| Crystal | Space group | Case | Theory | Result |
|---|---|---|---|---|
| MoP2 (molybdenum diphosphide) | Cmc2_1, orthorhombic | -0.75% uniaxial deformation along [100] | r2SCAN+D3(BJ) | density of states within about 0.2 eV of the Fermi level 0.150 states/eV per atom; energy relative to the unstrained cell 0.697 meV/atom; uniaxial stress, positive in tension -2.149 GPa |
| Zr2IrAu | Pmc2_1, orthorhombic | keeping the Zr2NiAu lattice | PBEsol | density of states within about 0.2 eV of the Fermi level 0.610 states/eV per atom |